Calculated properties

Task: estimate the PBEsol ΔSCF on r2SCAN+rVV10 geometries result for a Ru atom (in a molecule with no bond to the surface; bonded to 10 C) of intact adsorbed Ru(EtCp)2 on amorphous Si3N4 with 4.3 NH2 and 4.3 NH per nm² (coverage 0.86 per nm²) (remark: not checked against measurements; one small patch, and a learned potential made the glass; the surface is metastable, as it has a lower form; less sure for a transition metal in a compound).
Answer: core-level Ru 3d5/2 binding-energy shift (relative to Ru bonded to 10 C in gaseous Ru(EtCp)2) -0.91 eV

Task: estimate the HSE06 ΔSCF on r2SCAN+rVV10 geometries result for a Ru atom (in HO4Ru; bonded to 4 O) of reacted RuO4 (turned into HO4Ru (with H from the slab, on Ge)) on germanium (100) surface (2×1) whose dimers each carry one hydrogen atom and one OH group, with all the groups on the same side of the row (coverage 0.78 per nm²) (remark: not checked against measurements; other products may be lower; less sure, as electrons probably drifted into a level that the hole pulls down; less sure for a transition metal in a compound).
Answer: core-level Ru 3d5/2 binding-energy shift (relative to Ru bonded to 4 O in gaseous RuO4) -8.50 eV